First-principles data

rSCAN predicts that intermetallic Ti6Mn3Tl2In (space group #65) (remark: doubtful: it includes the strain energy of another functional's geometry) has an energy of mixing from Ti2MnIn and Ti2MnTl in the P4/mmm structure of 1.225 meV/atom.
rSCAN predicts that Ti6Mn3TlIn2 (space group Cmmm) (remark: doubtful: it includes the strain energy of another functional's geometry) has an energy of mixing from Ti2MnIn and Ti2MnTl in the P4/mmm structure of 1.597 meV/atom.